Formula, Space group, Method, Modulus of elasticity in shear [GPa], Young's modulus [GPa]
Pd2Te3, "R-3c, rhombohedral", r2SCAN, 18, 51
Y5ON4, "I4/m, tetragonal", r2SCAN, 123, 298
TiNa2O3, "Cmc21, orthorhombic", PBEsol, 19, 49
Al3Ga2Cs5Te10, "I4/mcm, tetragonal", r2SCAN+rVV10, 13, 32
Hf2Sc20Ba4Cs2Ge6N17, "I4/mmm, tetragonal", r2SCAN, 43, 101
NiAs2O4, "P42/mbc, tetragonal", r2SCAN, 31, 81
Na3LiC4O8, "P-1, triclinic", r2SCAN+rVV10, 22, 58
Hf3TiSi4O16, P-4m2, r2SCAN, 113, 292
LiRbSe, "P4/nmm, tetragonal", r2SCAN+rVV10, 14, 36
ThCeLa2N4, "P2/m, monoclinic", r2SCAN, 78, 196
BaMg2PtCu, P4/nmm, r2SCAN, 15, 40
SnBa25F54, "P1, triclinic", r2SCAN, 22, 58
V9Te8, P3m1, r2SCAN, 37, 94
GeTe2, "P21/c, monoclinic", r2SCAN+D4, 8, 20
ThY2SiON4, "I4/mcm, tetragonal", r2SCAN, 127, 314
AlIr2La2, "C2/c, monoclinic", r2SCAN, 26, 73
NbLiNa2O4, "P2/c, monoclinic", r2SCAN, 55, 137
Dy5Lu3Mg2Ir2, F-43m, r2SCAN, 25, 65
Hg4GeS6, Cc, r2SCAN+rVV10, 18, 48
Sc2Ge2O7, P41212, r2SCAN, 74, 193
V4C3S2, "P-3m1, trigonal", r2SCAN, 44, 111
TlTa8W6Si14N35, P-6, r2SCAN, 53, 134
NiTe2O5, "Pbcn, orthorhombic", r2SCAN+U, 40, 102
Ti3Mg2O2N3, "I4/mmm, tetragonal", r2SCAN, 165, 399